Calculations on Hf3B2 (hafnium boride) (P4/mbm) (on the lattice of Ta3B2) with r2SCAN+SOC yield a DOS near EF (about ±0.2 eV) of 0.763 states/eV per atom.
Calculations on the Ta-Mo-Co compound TaMoCo (I4mm) with PBEsol+SOC yield a DOS near EF (about ±0.2 eV) of 1.296 states/eV per atom, a maximum site-projected spin moment of 1.053 μ_B and a largest single-atom μ_orb (magnitude) of 0.084 μ_B.
Calculations on the La-Cu-Zn-Sn compound La2Cu3ZnSn4 (P-4m2) (+1.5% biaxial strain in the (001) plane) with DFT-PBEsol yield a DOS near EF (about ±0.2 eV) of 0.269 states/eV per atom, a strain energy per atom of 3.236 meV atom⁻¹ and an average in-plane stress (σxx + σyy)/2 (tensile > 0) of 1.622 GPa.
Calculations on LaCo2B2 (lanthanum cobalt boride) (I4/mmm) with DFT-HSE06 yield a DOS near EF (about ±0.2 eV) of 0.281 states/eV per atom.
Calculations on the Zr-Co-Al-Sn compound Zr4Co4AlSn (C2/m) with DFT-r2SCAN yield a DOS near EF (about ±0.2 eV) of 0.950 states/eV per atom.
Calculations on the Zr-Ti-Ga compound Zr3Ti3Ga2 (P-6m2) (on the lattice of Zr3Ti3Sn2) with DFT-HSE06 (remark: doubtful: the average over energy may be far from the value at the Fermi level itself, and can even change the other way) yield a DOS near EF (about ±0.2 eV) of 0.353 states/eV per atom.
Calculations on B5PBi2Sb2 (I-4m2) with SCAN yield a DOS near EF (about ±0.2 eV) of 0.027 states/eV per atom.
With optB88-vdW, we obtain for FeGe2SeTe2 (Immm) (remark: not the ground state) a DOS near EF (about ±0.2 eV) of 0.723 states/eV per atom, a near-EF spin polarization of -63.56 % and a maximum site-projected spin moment of 3.192 μ_B.